Computed values

Calculations on a Si atom (bonded to 4 N at 1.67 to 1.86 Å; 1.7 Å from the defect's centre; 1.5 Å into the amorphous Si3N4 from the interface) at an N dangling bond (backed by two Si) (charge 0; spin moment 1 μB; 0.8 Å into the amorphous Si3N4 from the interface) in a stack of Si3N4-on-silicon system with (111) substrate orientation with hybrid DFT (HSE06) (remark: one small model of the interface; not converged with the cell's size) yield an intrinsic-atomic-orbital (IAO) charge of Si (ground state) of 1.43 e.
Calculations on a Si atom (bonded to 4 C at 1.83 to 1.89 Å; 1.8 Å from the defect's centre; 1.4 Å into the 4H-SiC from the interface at the C face (000-1) of 4H-SiC) at a C dangling bond (backed by three Si) (charge 0; spin moment 1 μB; 1.0 Å into the 4H-SiC from the interface at the C face (000-1) of 4H-SiC) in a stack of SiO2 on the polar faces of 4H-SiC (model 3) with hybrid DFT (HSE06) (remark: one small model of the interface) yield an intrinsic-atomic-orbital (IAO) charge of Si (ground state) of 1.06 e.
Calculations on a Si atom (bonded to 1 O at 1.67 Å, 2 Si at 2.36 to 2.37 Å and 1 Ge at 2.40 Å; 1.0 Å into the Si0.75Ge0.25 from the interface) in a stack of SiO2 film on a relaxed Si0.75Ge0.25(001) substrate with hybrid DFT (HSE06) (remark: one small model of the interface; the alloy is an ordered stand-in) yield an intrinsic-atomic-orbital (IAO) charge of Si (ground state) of 0.50 e.
Calculations on a Si atom (bonded to 2 O at 1.60 to 1.62 Å, 1 N at 1.72 Å and 1 Si at 2.39 Å; bonded to the added N; 0.6 Å into the Si from the interface) at a regular Si-Si bond with added H and NH2 (charge 0; 0.4 Å into the Si from the interface) in a stack of SiO2 on Si(001) (model 2) with hybrid DFT (HSE06) (remark: one small model of the interface) yield an intrinsic-atomic-orbital (IAO) charge of Si (ground state) of 1.37 e.
With hybrid DFT (HSE06), we obtain for a Si atom (bonded to 1 P at 2.29 Å, 2 Si at 2.37 to 2.38 Å and 1 Ge at 2.40 Å; bonded to the added P; 1.8 Å into the Si0.75Ge0.25 from the Si0.75Ge0.25/SiO2 interface at the channel's upper face) at a Si dangling bond (backed by one Ge, one O and one Si) with P in place of the Si (charge 0; 0.5 Å into the Si0.75Ge0.25 from the Si0.75Ge0.25/SiO2 interface at the channel's upper face) in a stack of HfO2/SiO2 on Si0.75Ge0.25(001) strained to Si (remark: one small model of the interface; the alloy is an ordered stand-in) an intrinsic-atomic-orbital (IAO) charge of Si (ground state) of -0.01 e.
Calculations on a Si atom (bonded to 4 O at 1.60 to 1.67 Å; 4.3 Å from the defect's centre; 1.1 Å into the amorphous SiO2 from the interface) at an O vacancy with added N (charge +3; spin moment 2 μB; 0.2 Å into the amorphous InGaZnO4 from the interface) in a stack of a-SiO2/a-InGaZnO4 stack with hybrid DFT (HSE06) (remark: one small model of the interface; includes a wider rearrangement of the stack; atoms move off their sites) yield an intrinsic-atomic-orbital (IAO) charge of Si (ground state) of 1.78 e.
With hybrid DFT (HSE06), we obtain for a Si atom (bonded to 2 O at 1.59 to 1.73 Å and 2 Si at 2.39 to 2.42 Å; 0.3 Å into the Si from the interface) in a stack of Al2O3-on-silicon system with (001) substrate orientation (remark: one small model of the interface) an intrinsic-atomic-orbital (IAO) charge of Si (ground state) of 1.06 e.
With hybrid DFT (HSE06), we obtain for a Si atom (bonded to 3 Si at 2.31 to 2.37 Å; 0.0 Å from the defect's centre; 0.7 Å into the Si from the Si/SiO2 interface at the channel's lower face) at a Si dangling bond (backed by three Si) (charge 0; spin moment 1 μB; 0.7 Å into the Si from the Si/SiO2 interface at the channel's lower face) in a stack of Si(001)-supported HfO2/SiO2 containing Al dopants (remark: one small model of the interface) an intrinsic-atomic-orbital (IAO) charge of Si (ground state) of -0.04 e.